Pd3Co [P4/mmm, No. 123] | PBEsol+DMFT | largest lasting magnetic moment of any d shell in the paramagnetic regime 1.877 Bohr magnetons | maximum instantaneous local moment of a d shell 2.017 Bohr magnetons
Ga5MnSc6 [Immm, No. 71], Lu atom occupying a Sc lattice site (next to 6 Ga, 2 Mn and 6 Sc), 1 in 12 | DFT (r2SCAN) | lattice parameter a 4.694 Å | b-axis lattice constant 6.615 Å | c lattice constant 14.04 Å | mean dopant–neighbour distance over the 14 closest atoms 3.070 Å | ΔV/V (per-atom volumes) 1.017 %
NiSrSi2 [R3m, No. 160], neutral H interstitial, 32-atom cell, from the pure elements | DFT (r2SCAN) | E_form -0.30 eV
Ti4Al [Imma] | r²SCAN+D3(BJ) | D(E) averaged from about 0.2 eV below to about 0.2 eV above EF 1.100 states/eV per atom
Nb2TiZnO8 [P2, No. 3], Cd atom occupying a Zn lattice site, 1 in 4 | r²SCAN+D3(BJ)-ATM | energy of substitution 0.68 eV
In2Hf [P4/mmm, No. 123], Sn atom occupying an In lattice site, 1 in 16 | r²SCAN+D3(BJ)-ATM+SOC | D(E) averaged from about 0.4 eV below to about 0.4 eV above EF 0.639 states/eV per atom
Y6Ag4AlGa [I4/mmm] | optB88-vdW | calculated band-gap energy 0.00 eV
(11-20) AgCo2Ru surface [P3m1, No. 156], 5.3 Å film | DFT-PBEsol | magnetic moment per atom 0.92 μB/atom
Cu2HgSnSe3S [Cm] | DFT (LDA) (remark: doubtful: it includes the strain energy of another functional's geometry) | mixing energy relative to Cu2HgSnSe4 and Cu2HgSnS4 in the I-42m structure 1.811 meV atom⁻¹
(100) Ag2Mg5Ca surface [Immm, No. 71], 7.2 Å film | rMS-RPBEl | D(E) averaged from about 0.2 eV below to about 0.2 eV above EF 0.563 states/eV per atom
MnSb2 (manganese diantimonide) [Pa-3, No. 205], (001) face, 12.9 Å film | DFT-PBEsol | surface energy γ 0.32 J/m^2
(110) double perovskite CdBa2TeO6 surface, 11.8 Å film | hybrid DFT (HSE06) | VBM depth below vacuum 6.69 eV